Computed values

Compound  Space group  Case  Theory  Ionization energy [eV]
SnSi2Ge3  P3m1  (11-20) slab, H-passivated thin film, t = 4.1 Å  DFT (LDA)  5.1
Al2SeS  -  2D sheet  HSE06@PBE  6.5
PbSnSeTe  R3m  (11-20) slab, 4.4 Å thick film  DFT (r2SCAN)  4.8
4H-CdI2  -  2D sheet, N = 3 layers  r2SCAN+D4  6.6
PbSnO2  P4/nmm  2D sheet, N = 2 layers  rev-vdW-DF2  5.5
matlockite-type PbFI  -  2D sheet, 1L nanosheet  HSE06@PBE  7.1
ZrO2  Pca21  (100) surface, 8.0 Å film  DFT-PBE  7.1
Ge2PBr  -  sheet  DFT-PBE  5.5